{"formula": "RuFeO₄", "sg": "I4₁md, No. 109", "xc": "r²SCAN+U", "max. phononic bandgap width [1/cm]": 12}
{"formula": "VNbO₄", "sg": "P2₁/c, No. 14", "xc": "r²SCAN+U", "max. phononic bandgap width [1/cm]": 9}
{"formula": "FeThAsN", "sg": "P4/nmm, No. 129", "xc": "DFT-r2SCAN", "max. phononic bandgap width [1/cm]": 68}